{"compound": "Cs3Bi2Br9", "space_group": "P-3m1", "system": "interstitial H, in the growth that favours it most", "method": "r2SCAN+rVV10 with HSE06 band edges", "remark": "further charges may be stable", "charge-state +1 formation energy (EF at the VB maximum) [eV]": 0.22, "charge-state -1 formation energy (EF at the VB maximum) [eV]": 3.79}
{"compound": "Zn3BeS4", "space_group": "P-43m", "system": "(310) surface, ending in Zn (out of ZnBe) over S (out of Zn2S2), ZnBe, S, ZnS2 (out of Zn2S2) and S, from the bulk band edges", "method": "HSE06", "E_vac − E_CBM [eV]": 2.17}